{"compound": "CuCaRb2F6", "space_group": "P4/mmm", "method": "r²SCAN+U", "magnetization M [Bohr magnetons per atom]": 0.00}
{"compound": "CrMn3Na3S8", "space_group": "R-3m", "method": "r2SCAN", "μ_0M_s [T]": 0.57, "spin polarization of the density of states at the Fermi level [%]": 100}